First-principles data

compound, space group, system, functional, remark, result
Ba₂PdPH, No. 11, -, hybrid DFT (HSE06), -, computed minimum direct energy gap 1.178 eV
ZrPtSi, No. 189, -, r2SCAN+D3(BJ), doubtful: it includes the strain energy of another functional's geometry, formation energy -1.21 eV per atom
Mg₂HgSe₃(010) surface, No. 9, film thickness 12.7 Å, DFT (LDA), -, conduction band minimum below the vacuum level 4.62 eV
Ru₄CuAl₅, No. 83, -, DFT (r2SCAN), -, lattice constant a 6.590 Å; unit-cell edge length c 3.047 Å; crystallographic density Dx 7.565 g/cm^3; average distance from each atom to its closest neighbor 2.544 Å; minimum interatomic distance 2.518 Å
Hf₂ZrTiN₄, No. 156, -, DFT (PBEsol), without LO-TO splitting, maximum zone-center phonon frequency (no LO-TO splitting) 669 cm-1
TiSiO₄(001) surface, No. 14, film thickness 9.5 Å, LAK, -, conduction band minimum below the vacuum level 4.18 eV
La₂Au₇Al₃, No. 10, "neutral B interstitial (Bᵢ), 24-atom cell, chemical potentials of the pure elements", DFT (r2SCAN), -, energy of formation 1.84 eV
NiAu₂Zn₂, No. 12, -, SevenNet-l3i5 (machine-learned potential), -, lowest q = 0 optical phonon frequency ν_opt (minus sign if imaginary) 50.06 cm-1
NbSi₂, No. 151, "neutral N interstitial (Nᵢ), 27-atom cell, Si-rich growth conditions", r2SCAN+rVV10, doubtful: it includes the strain energy of another functional's geometry, energy of formation 1.40 eV
orthorhombic Cu₂GeSe₃, No. 44, "Ge-site Au (Au(Ge)), substituted fraction x = 1/5", DFT (PBEsol), doubtful: it relaxed to a cell whose proportions differ from the given one's by over 8%, energy of substitution 0.84 eV
InGa₇P₂As₆, No. 35, "neutral native Ga interstitial (Gaᵢ), 32-atom cell, chemical potentials of the pure elements", DFT (LDA), doubtful: it includes the strain energy of another functional's geometry, energy of formation 2.46 eV
AcZnAsO(100) surface, No. 129, film thickness 4.1 Å, hybrid DFT (HSE06), -, computed minimum direct energy gap 1.686 eV
InGa₅Al₂As₈, No. 160, "neutral F interstitial (Fᵢ), supercell of 48 atoms", DFT (LDA), -, computed HOMO-LUMO energy gap ΔEHL 0.000 eV
HfNbMn₂(110) surface, No. 123, film thickness 8.7 Å, DFT (PBEsol), -, E_surf 2.60 J/m2
Nb₄Co₄SiGe₃, No. 215, -, hybrid DFT (HSE06), -, bulk modulus B0 210 GPa
Mg3Y3PtSi2, P-62m, -, r2SCAN+D3(BJ), -, N(E) within ~0.4 eV of EF 0.349 states/eV per atom